DFT results

Crystal	Space group	Case	Functional	Remark	Result
CoPt4	-	(10-11) film, about 7 Å thick ({733} on the underlying cubic axes)	r2SCAN meta-GGA	-	magnetic moment 0.64 μB per atom
W2Mo3Se10	-	sheet	TASK	-	IP 5.30 eV
CaIn5O8	F-43m	Sn substituting for In (4-fold site), 1 in 20	HSE06 hybrid DFT	-	electronic DOS in a window of about ±0.4 eV centered on the Fermi energy 0.071 states/eV per atom
CaCo$_{3}$V$_{4}$O$_{12}$	#204	neutral vanadium monovacancy, supercell size: 40 atoms	DFT-LDA	-	electronic DOS in a window of about ±0.4 eV centered on the Fermi energy 0.701 states/eV per atom
α-iron(II) molybdate	-	Bi-for-Fe substitution (site 1 of 2), sublattice concentration 1/4	r2SCAN meta-GGA	-	net magnetic moment of the simulation cell (spin only) 11 Bohr magnetons; highest spin moment of any atom 3.601 Bohr magnetons
MgPd14Sb	P4/mmm	Cd substituting for Pd (site 1 of 5), 1 in 28	OFR2	doubtful: it includes the strain energy of another functional's geometry	substitution energy -0.93 eV
(100)-oriented ordered Hg$_{0.6}$Zn$_{0.4}$Te surface	#119	film thickness 8.9 Å	DFT (PBEsol)	-	IP 4.93 eV
MgRuO$_{4}$	-	thin (001)-oriented layer, film thickness ca. 8 Å, Miller indices {101} in the underlying tetragonal lattice, S substitution at the outermost O positions	r2SCAN meta-GGA	-	calculated energy gap 0.00 eV
Ti$_{6}$Ga$_{2}$P	#189	Zr-for-Ti substitution (12-fold site), sublattice concentration 1/18	DFT (PBEsol)	-	electronic DOS in a window of about ±0.4 eV centered on the Fermi energy 0.976 states/eV per atom
Ti5RuAlC3	R3m	N substituting for C (site 3 of 3), 1 in 12	optPBE-vdW	doubtful: it includes the strain energy of another functional's geometry	substitution energy -2.05 eV
(101)-oriented TiZn surface	#123	film thickness 9.0 Å	DFT (PBEsol)	-	surface energy 1.98 J/m2
ZnNiGaO4	Imma	-	EV93	-	electronic DOS in a window of about ±0.4 eV centered on the Fermi energy 0.222 states/eV per atom; spin polarization around the Fermi energy 94.42 %; highest spin moment of any atom 0.797 Bohr magnetons
InGaS2Se	Cm	(010) surface, 3.8 Å film	r2SCAN meta-GGA	-	IP 6.25 eV
Co$_{2}$Pd$_{3}$Ni	#1	-	r2SCAN meta-GGA	-	magnetic moment 0.96 μB per atom
Ba$_{4}$Ta$_{2}$O$_{9}$	#176	H-for-O substitution (5-fold site), sublattice concentration 1/18	DFT (PBEsol)	-	net magnetic moment of the simulation cell (spin only) 1 Bohr magnetons; highest spin moment of any atom 0.134 Bohr magnetons
(11$\bar{2}$0)-oriented HNiOCl surface	#186	film thickness 6.6 Å	DFT (PBEsol)	-	magnetic moment 0.50 μB per atom
CsAuC2	P4/mmm	(110) surface, 13.4 Å film	PET-MAD-S 1.6 (machine-learned potential)	-	surface energy 0.16 J/m2
MnRuNiGa	F-43m	(110) surface, 8.3 Å film	HSE06 hybrid DFT	-	calculated energy gap 0.00 eV
(100)-oriented Ti$_{3}$MoIr$_{2}$ surface	#65	film thickness 4.4 Å	DFT (PBEsol)	-	surface energy 2.53 J/m2
BaCaZnIn	#216	neutral Ba antisite on the Ca site, supercell size: 32 atoms	DFT (PBEsol)	-	electronic DOS in a window of about ±0.4 eV centered on the Fermi energy 0.704 states/eV per atom
Mg2LaCo9	R-3m	-	DFT (PBEsol)	-	formation energy from the elements 0.01 eV atom⁻¹
VIr8	-	(110) film, about 11 Å thick ({100} on the underlying cubic axes), with Rh for the outermost Ir	r2SCAN meta-GGA	-	E$_{vac}$ − E$_{F}$ 4.79 eV
Tl2PbHfSe4	C2/c	neutral Pb-on-Tl antisite, 32-atom cell	r2SCAN meta-GGA	-	average outward breathing displacement of the defect's nearest neighbours -0.021 angstrom; max. displacement of host atoms 0.127 angstrom
(100)-oriented CaGa$_{2}$SiN$_{4}$ surface	#121	film thickness 12.3 Å	DFT (PBEsol)	-	surface energy 2.27 J/m2